Calculated properties

Within r2SCAN + spin-orbit coupling, Na2TeCl6 in R-3 is found to have a SOC-induced valence-band spin splitting of 0.00 meV, a valence-band spin-splitting strength α_v of 0.00 eV Å, a conduction-band spin splitting Δ_c of 0.00 meV and a conduction-band spin-splitting coefficient α of 0.00 eV Å.

Within r2SCAN + spin-orbit coupling, C6H14Cl2N2O2Zn in P-1 is found to have a SOC-induced valence-band spin splitting of 0.00 meV, a valence-band spin-splitting strength α_v of 0.00 eV Å, a conduction-band spin splitting Δ_c of 0.00 meV and a conduction-band spin-splitting coefficient α of 0.00 eV Å.

Y2NBr3 in C2/m was studied in r2SCAN + spin-orbit coupling, where its SOC-induced valence-band spin splitting equals 0.00 meV, its valence-band spin-splitting strength α_v equals 0.00 eV Å, its conduction-band spin splitting Δ_c equals 0.00 meV and its conduction-band spin-splitting coefficient α equals 0.00 eV Å.

SrMg2Br6 in P-31m was studied in r2SCAN + spin-orbit coupling, where its SOC-induced valence-band spin splitting equals 0.00 meV, its valence-band spin-splitting strength α_v equals 0.00 eV Å, its conduction-band spin splitting Δ_c equals 0.00 meV and its conduction-band spin-splitting coefficient α equals 0.00 eV Å.

K3Bi2ScSe6 in C2/m was studied in r2SCAN + spin-orbit coupling, where its SOC-induced valence-band spin splitting equals 0.00 meV, its valence-band spin-splitting strength α_v equals 0.00 eV Å, its conduction-band spin splitting Δ_c equals 0.00 meV and its conduction-band spin-splitting coefficient α equals 0.00 eV Å.

thiospinel ZnCo2S4 was studied in r2SCAN + spin-orbit coupling, where its SOC-induced valence-band spin splitting equals 0.00 meV, its valence-band spin-splitting strength α_v equals 0.00 eV Å, its conduction-band spin splitting Δ_c equals 0.00 meV and its conduction-band spin-splitting coefficient α equals 0.00 eV Å.

CsRbAuAs in Ama2 was studied in r2SCAN + spin-orbit coupling, where its SOC-induced valence-band spin splitting equals 12 meV, its valence-band spin-splitting strength α_v equals 0.12 eV Å, its conduction-band spin splitting Δ_c equals 0.00 meV and its conduction-band spin-splitting coefficient α equals 0.18 eV Å.

Within r2SCAN + spin-orbit coupling, TlBSe4 in C2/c is found to have a SOC-induced valence-band spin splitting of 0.00 meV, a valence-band spin-splitting strength α_v of 0.00 eV Å, a conduction-band spin splitting Δ_c of 0.00 meV and a conduction-band spin-splitting coefficient α of 0.00 eV Å.